{"formula": "MnO2", "sg": "P-3m1, no. 164", "xc": "r²SCAN+U", "computed band gap [eV]": 1.15, "experiment": "MnO2 (phase not stated): band gap = 0.25 eV"}
{"formula": "Cs3HgKSe3", "sg": "P31c, no. 159", "xc": "hybrid DFT (HSE06)", "computed band gap [eV]": 2.54}
{"formula": "B2BeO4", "sg": "Cc, no. 9", "case": "non-spin-polarized", "xc": "DFT (r2SCAN)", "computed band gap [eV]": 8.45}
{"formula": "Sb2TeSe2", "sg": "Pm", "xc": "hybrid DFT (HSE06)", "computed band gap [eV]": 0.85}
{"formula": "CaO4", "sg": "C2/m, no. 12", "xc": "r²SCAN+rVV10", "computed band gap [eV]": 0.00}
{"formula": "Cu3F11K2", "sg": "Immm, no. 71", "xc": "DFT (r2SCAN)", "computed band gap [eV]": 1.03}
{"formula": "Mn2O3(OH)", "sg": "Pc", "xc": "r²SCAN+U", "computed band gap [eV]": 0.00}
{"formula": "PtSnY", "sg": "Pnma, no. 62", "xc": "DFT (r2SCAN)", "computed band gap [eV]": 0.00}
{"formula": "LuO4Pa", "sg": "I41/amd, no. 141", "xc": "hybrid DFT (HSE06)", "computed band gap [eV]": 4.29}
{"formula": "NbOsSb", "sg": "F-43m", "xc": "hybrid DFT (HSE06)", "computed band gap [eV]": 0.93}
{"formula": "Cs2MnO2", "sg": "I4/mmm, no. 139", "xc": "hybrid DFT (HSE06)", "computed band gap [eV]": 2.09}
{"formula": "Cl6Li3Sc", "sg": "C2/m, no. 12", "xc": "hybrid DFT (HSE06)", "computed band gap [eV]": 5.36}
{"formula": "avogadrite (BF4K)", "sg": "Pnma, no. 62", "xc": "an optimally tuned hybrid", "computed band gap [eV]": 14.75}
{"formula": "NaAs", "sg": "P21/c", "xc": "hybrid DFT (HSE06)", "computed band gap [eV]": 1.19}
{"formula": "RbNiAuS2", "sg": "C2/m", "xc": "hybrid DFT (HSE06)", "computed band gap [eV]": 2.59}
{"formula": "LiO6Os2Rb", "sg": "P63/mmc, no. 194", "xc": "DFT (r2SCAN)", "computed band gap [eV]": 0.88}